Computed values

LDA run on La2MnO6Ti in Fm-3m, #225 finished: atomic volume = 11.0 Å^3/atom
r²SCAN run on K2TiMoO6 in P4/mmm finished: volumetric mass density = 4.374 g/cm³, ⟨d_NN⟩ = 2.082 Å, lattice constant a = 3.907 Å, c = 7.911 Å, ⟨d_NN⟩ (Ti site, 6-fold coordination) = 1.997 Å
PBE run on chalcopyrite CuGaTe2 in I-42d finished: volumetric mass density = 5.698 g/cm³, ⟨d_NN⟩ = 2.618 Å, lattice constant a = 6.100 Å, c = 12.17 Å, ⟨d_NN⟩ (Te site, 4-fold coordination) = 2.640 Å [experiment: density = 5.99 g/cm³ (chalcopyrite), a = 6.013, c = 11.92 Å (chalcopyrite)]
r²SCAN run on HfO6Sr2Ti in P4/mmm, #123, external pressure of 12 GPa finished: change in cell volume = -5.649 %